At the r2SCAN+SOC level, Ti_Zr in ZrNi3Ge2 in P63/mmc, #194 (1 in every 6 substituted) shows a density of electronic states g(E) within roughly 0.4 eV on either side of the Fermi level of 0.624 states/eV per atom. At the r²SCAN level, AlIn2N2Sb in Cm, #8 shows a density of electronic states g(E) within roughly 0.4 eV on either side of the Fermi level of 0.133 states/eV per atom, a G_VRH of 39.33 GPa, a Hill Young's modulus E_H of 104.1 GPa, a ν_H of 0.323, an aggregate compressional wave velocity V_P of 5.001 km s⁻¹ and a transverse elastic wave velocity in the polycrystal of 2.556 km s⁻¹. At the v2-sregTM level, LaRhGa5 in P4/mmm, #123 shows a density of electronic states g(E) within roughly 0.4 eV on either side of the Fermi level of 0.344 states/eV per atom. At the r²SCAN level, Vac_Sr^0 in Sr2Ag5Ga3 in P-4m2, #115 (30 atoms/cell) shows a density of electronic states g(E) within roughly 0.4 eV on either side of the Fermi level of 0.336 states/eV per atom. At the r²SCAN level, FeCoNi3 in P3m1, #156 shows a density of electronic states g(E) within roughly 0.4 eV on either side of the Fermi level of 0.929 states/eV per atom, a degree of spin polarisation around E_F of -71.04 % and a largest local spin magnetic moment μ_spin of 2.772 μ_B. At the GGA-PBEsol level, Sn_Ga (site 1 of 3) in InGa3As3Sb in R3m, #160 (1 in every 12 substituted) shows a density of electronic states g(E) within roughly 0.4 eV on either side of the Fermi level of 0.173 states/eV per atom. At the r2SCAN+D3(BJ)-ATM+SOC level, Vac_Ta^0 (site 2 of 2) in TaNbC2 in P-1, #2 (32 atoms/cell) shows a density of electronic states g(E) within roughly 0.4 eV on either side of the Fermi level of 0.304 states/eV per atom. According to HSE, Ba5Sr4Ca4 in P-1 has a density of electronic states g(E) within roughly 0.4 eV on either side of the Fermi level of 1.127 states/eV per atom. At the HSE06+D3(BJ) level, InSb4Te7 in P-3m1 shows a density of electronic states g(E) within roughly 0.4 eV on either side of the Fermi level of 0.204 states/eV per atom. According to r2SCAN+SOC, a neutral Bi interstitial in TaBi6O12 in R-3 (38-atom cell) has a density of electronic states g(E) within roughly 0.4 eV on either side of the Fermi level of 0.135 states/eV per atom. At the LDA level, Sc_Pt^0 in ScPtAl in Pnma, #62 (24 atoms/cell) shows a density of electronic states g(E) within roughly 0.4 eV on either side of the Fermi level of 0.634 states/eV per atom. At the HSE level, Pb_Sn in K2NbSnO6 in Fm-3m, #225 (1 in every 4 substituted) shows a density of electronic states g(E) within roughly 0.4 eV on either side of the Fermi level of 0.426 states/eV per atom.